Computed values

crystal	symmetry	theory	G-modulus [GPa]	Young modulus [GPa]	Poisson ratio	mass density [g/cm^3]	bulk modulus B [GPa]	elastic anisotropy index Aᵁ
KTlO2 (potassium thallium oxide)	#166	r²SCAN	32.8	87.2	0.33	7.28	84.7	0.36